Calculated properties

## orthorhombic Au1 F4 (No. 43)
r2SCAN results
average Bader volume of Au: 13.3 Å³
average Bader volume of F: 14.0 Å³

## tetragonal Co1 Rh2 V1 (No. 123)
r²SCAN + SOC results
MAE density: -1.80 MJ/m³
magnetocrystalline energy: -0.29 meV per magnetic atom
spin magnetization: 0.35 T

## trigonal O6 Sr1 Ta1 Te1 (No. 163)
r2SCAN results
Ta 5d electron count per atom (filled states): 2.3
mean energy of the filled tantalum 5d states measured from the Fermi level: -5.95 eV
Te 5s electron count per atom (filled states): 1.2
mean energy of the filled tellurium 5s states measured from the Fermi level: -9.64 eV
Te 5p electron count per atom (filled states): 1.4
mean energy of the filled tellurium 5p states measured from the Fermi level: -7.66 eV

## monoclinic Co1 Cu1 O8 P2 (No. 11)
r²SCAN+U results
maximum sphere-projected spin moment: 2.99 μ_B

## monoclinic Cl3 I1 Pu2 (No. 12)
r²SCAN+rVV10 results
calculated fundamental gap including spin–orbit effects: 0.00 eV

## cubic Ga1 Hf1 Pd2 (No. 225)
r2SCAN results
DOS at E_F with SOC: 0.52 per eV per atom

## hexagonal Bi1 K1 Rb2 (No. 194)
r²SCAN+rVV10 results
hole effective mass in the ab plane: 3.0 m_0
m*_h,∥c: 2.9 m_0

## hexagonal Pt1 Sc6 Sn2 (No. 189)
r2SCAN results
net spin moment μ_S from a spin-orbit calculation: 3.49 μB per formula unit